DFT results

LaAgTi2O6 (space group R3, No. 146) was studied in r2SCAN meta-GGA, where its volume equals 11.7 Å³/atom.

RaSr (space group Pm-3m, No. 221) was studied in PBEsol with the coupling to phonons, where its Sommerfeld coefficient γ equals 6.16 mJ/(mol K²).

Within r2SCAN meta-GGA, MgNi2Zn (space group I4/mmm, No. 139) is found to have a volume of 12.4 Å³/atom.

CsClF2 (space group R-3m, No. 166) was studied in HSE06 hybrid DFT, where its net magnetic moment equals 0.00 μB/atom.

TaH (space group P3_121, No. 152) was studied in DFT (PBEsol), where its phonon-limited resistivity at 300 K equals 12.3 μΩ cm.

Experimentally, GeF2 (P212121) has a formation enthalpy of -157.3 kcal/mol (single crystal, 298 K, fluorine bomb calorimetry). Within rev-vdW-DF2, GeF2 (space group P-3m1, No. 164) is found to have a formation energy of -1.92 eV/atom.

Within r2SCAN+rVV10, PaTe (space group Pm-3m, No. 221) is found to have a formation energy of -0.81 eV/atom.

YBi2O4I (space group P4/mmm) was studied in HSE06 hybrid DFT, where its theoretical least direct gap equals 2.68 eV.

Within r2SCAN meta-GGA, CuNb2Se4 (space group P3m1, No. 156) is found to have a logarithmic mean energy of the phonons that couple in r2SCAN of 10.0 meV, a London penetration depth without defects in r2SCAN of 127 nm, a coherence length without defects in r2SCAN of 24 nm, a spread of the superconducting gap over the Fermi surface in r2SCAN of 162 % and a product of λ and the phonons' mean square energy in r2SCAN of 222 meV².

LaMgGeH (space group P-6m2, No. 187) was studied in r2SCAN meta-GGA, where its theoretical band gap equals 0.75 eV.

TaIr (space group Pmma, No. 51) was studied in r2SCAN, from the optical spectrum, where its plasma energy of the free electrons equals 5.42 eV.

Within HSE06 hybrid DFT, Li2AuP (space group C2/c) is found to have a theoretical band gap of 0.35 eV.

Cs4Th3O8 (space group R-3m) was studied in r2SCAN meta-GGA, where its volume equals 22.9 Å³/atom.

Within r2SCAN+rVV10, PbC4O4 (space group C2/m, No. 12) is found to have a density of 4.56 g/cm³, an energy above competing phases of 356 meV/atom and a cohesive energy of 5.76 eV/atom.

CsGa2AsS2 (space group P-4m2, No. 115) was studied in r2SCAN meta-GGA, where its theoretical least direct gap equals 1.40 eV.

Rb4K6Tl5Cl15 (space group C2/m, No. 12) was studied in r2SCAN+rVV10, where its lowest optical vibration at Γ equals 26 cm⁻¹, its highest vibration at Γ, with the longitudinal shift equals 195 cm⁻¹ and its polar coupling factor 1/ε∞ − 1/ε0 equals 0.246.

KLi2SbS4 (space group I-42m) was studied in DD-r2SCANH with spin-orbit coupling, where its excess of the least direct gap over the band gap by DD-r2SCANH equals 0.00 eV.

Within r2SCAN+D4, Si2IBr (space group P3m1, No. 156) is found to have a volume of 29.2 Å³/atom.

Na2AlBS4 (space group P2/c) was studied in a symmetry test for piezoelectricity, where its largest harvesting figure e31,f²/ε equals 0.0 GPa, its hydrostatic piezoelectric coefficient equals 0.0 pC/N, its largest piezoelectric shear coefficient equals 0.0 pC/N and its largest coupling of a shear thickness vibration equals 0.0 %.

InTiTaO6 (space group P4_2, No. 77) was studied in r2SCAN meta-GGA, where its volume equals 11.6 Å³/atom.

TiGe2O6 (space group C2, No. 5) was studied in r2SCAN meta-GGA (remark: without LO-TO splitting), where its highest zone-center phonon frequency equals 966 cm-1.

Within r2SCAN meta-GGA, RbSbB2O6 (space group Pmn2_1, No. 31) is found to have a formation energy of -2.18 eV/atom.

Experimentally, CdS (α, wurtzite, P63mc) has a formation enthalpy of -34.5 kcal/mol (298 K). Within r2SCAN meta-GGA, CdS (space group Pm-3n) is found to have a formation energy of -0.70 eV/atom.

Within PET-MAD, Reuss's bound at 300 K (on a structure that the potential relaxed and DFT didn't), LaMg2Ag2 (space group I4/mmm) is found to have a Reuss bulk modulus at 300 K by a learned potential of 58 GPa.

RbCd4Bi2As (space group R-3m, No. 166) was studied in r2SCAN+rVV10, where its formation energy equals -0.17 eV/atom.

Within PBEsol, from the optical spectrum, CaRh2P2 (space group I4/mmm) (wavelength: 800, thickness: 10) is found to have a plasma energy of the free electrons of 3.13 eV.

Within r2SCAN+rVV10, NaAsF6 (space group R-3) is found to have a theoretical band gap of 6.65 eV.

Rb2HfSe3 (space group C2/m, No. 12) was studied in r2SCAN+rVV10, where its formation energy equals -1.49 eV/atom.

LiMgHgCd (space group F-43m, No. 216) was studied in r2SCAN meta-GGA, where its formation energy equals -0.21 eV/atom.

Within r2SCAN+rVV10, LiTlTe (space group F-43m) is found to have a volume of 27.5 Å³/atom.

CsCl-type HfRh was studied in r2SCAN, from the optical spectrum, where its plasma energy of the free electrons equals 7.09 eV.

In the lab, ThC (Fm-3m) shows a linear thermal expansion coefficient of 6.48 10⁻⁶/K (rock salt). NaCl-type ThC was studied in DFT (PBEsol), where its mean linear thermal expansion at 300 K in the full quasi-harmonic approximation by PBEsol equals 7.4 10⁻⁶/K, its share of the other modes' expansion at 300 K that stiffening modes cancel, by PBEsol equals 0.0 % and its mismatch with 8 × 10⁻⁶/K of the mean linear thermal expansion from 300 to 1000 K by PBEsol equals 0.5 10⁻⁶/K.